Calculations on monoclinic TaMo<sub>2</sub>C<sub>2</sub> (space group C2/m) with MACE-MPA-0 (machine-learned potential) yield an elastic modulus C<sub>44</sub> of 111.6 GPa, a Poisson's ratio (Hill) of 0.302, a longitudinal wave speed c<sub>L</sub> in a polycrystal of 6.460 km s⁻¹, a polycrystalline transverse sound velocity of 3.442 km s⁻¹ and an elastic Debye temperature θ<sub>D</sub> of 501.9 K.

With SevenNet-0 (machine-learned potential), we obtain for tetragonal CaY<sub>4</sub>Rh<sub>5</sub> (space group P4/mmm) an elastic modulus C<sub>44</sub> of 28.51 GPa, a Poisson's ratio (Hill) of 0.350, a longitudinal wave speed c<sub>L</sub> in a polycrystal of 4.115 km s⁻¹, a polycrystalline transverse sound velocity of 1.978 km s⁻¹ and an elastic Debye temperature θ<sub>D</sub> of 242.2 K.